| compound | symmetry | theory | magnetic moment [Bohr magnetons per atom] |
|---|---|---|---|
| SrMg₄Hg₃Si₈P₁₆ | I4̄ | r2SCANh | 0.00 |
| In₁₇Al₆SbO₃₆ | P1 | r2SCAN meta-GGA | 0.00 |
| Fe₅Ir₄ | I4/mmm | r2SCAN meta-GGA | 0.00 |
| MnInSi | I4/mmm | r2SCAN meta-GGA | 0.00 |
| cubic zirconium vanadate | Pa3̄ | r2SCAN meta-GGA | 0.00 |
| rock-salt lanthanum monoselenide | Fm3̄m | DFT (PBEsol) | 0.00 |
| Bi2SbTe2S | P-3m1 | r2SCAN+rVV10 | 0.00 |
| OsCd₃In₈Sn₄As₁₆ | I4̄m2 | r2SCAN+rVV10 | 0.00 |
| Sn₂Te₂Se | R3̄m | DFT-LDA | 0.00 |
| FeZn6 | Fm-3m | r2SCAN meta-GGA | 0.00 |
| TlAg₁₆Ga₇Al₈S₃₂ | I4̄ | r2SCANh | 0.00 |
| MgCu2-type SrAl₂ | Fd3̄m | r2SCAN meta-GGA | 0.00 |